amorphous SiO₂ with 4.1 OH groups/nm², surface O atom (bonded to Si, and to Nb of the adsorbate; 0.2 Å below the adsorbate-free surface's top heavy atom) beside the adsorbed product of the step O-H* + O-NbF4* → (O)2NbF3* + HF (earlier: NbF5 monomer binds at O-H and loses F as HF), coverage 0.69 per nm² by HSE06 ΔSCF on r2SCAN+rVV10 geometries (remark: its lab check passed, but had no case like this; one small patch, and a learned potential made the glass; the surface is metastable, as it has a lower form; the product may have lower forms) -> O 1s core-level binding energy (CLBE, from the surface's pre-adsorption vacuum level, aligned to one measured peak) 538.16 eV, ΔBE(O 1s) vs. the substrate peak -0.01 eV
clean monoclinic HfO₂(001) surface, surface O atom (bonded to 2 Hf, and to Si of the adsorbate; 0.1 Å below the adsorbate-free surface's top heavy atom) beside intact adsorbed trisilylamine, coverage 0.95 per nm² by r2SCAN ΔSCF on r2SCAN+rVV10 geometries (remark: its lab check passed, but had no case like this; the surface is metastable, as it has a lower form; at best metastable, as a reacted form is lower; a bond of the surface opens) -> O 1s core-level binding energy (CLBE, from the surface's pre-adsorption vacuum level, aligned to one measured peak) 536.84 eV, ΔBE(O 1s) vs. the substrate peak 0.79 eV, initial-state term of ΔEB(O 1s) relative to the substrate line 0.40 eV, final-state contribution to the O 1s core-level shift relative to the substrate peak 0.39 eV